Simulation summary

Calculations on a metal with a share of the trapped electrons at an O vacancy holding one H (charge -1; with two electrons trapped on metals) in amorphous InGaZnO4 with a low mass density of 4.75 g cm⁻³ with r2SCAN ΔSCF (remark: not checked against measurements; a learned potential made the glass; without the cell's charged background, about 0.2 eV higher per unit of positive charge; some sites may ionize in a larger cell; most sites are probably less stable than at charge +1) yield a core-level Zn 2p binding-energy shift (relative to its element's mean in the defect-free film, mean over 4 sites where that is Zn) of -0.22 eV, a core-level Zn 2p binding-energy shift (relative to its element's mean in the defect-free film, lowest of 4 sites where that is Zn) of -0.87 eV and a core-level Zn 2p binding-energy shift (relative to its element's mean in the defect-free film, highest of 4 sites where that is Zn) of 0.43 eV.